First-principles data

crystal  system  theory  remark  result
N-decorated O vacancy near the interface of amorphous Al2O3 on amorphous InGaZnO4  depth in a-InGaZnO4 = 2.4 Å, relative to interface 1  HSE06  one site in one model; the glass itself may hold the carrier; includes a wider rearrangement of the stack; this method missed its lab check  ε(+1/-1) − E_VBM, a-InGaZnO4 1.89 eV
V_O + NH complex near the a-SiO2/a-InGaZnO4 interface  depth in a-InGaZnO4 = 3.3 Å, relative to interface 1  HISS  one site in one model; a metastable level in HSE06; the same calculation in HSE06 missed its lab check  ε(+1/0) − E_VBM, a-InGaZnO4 1.37 eV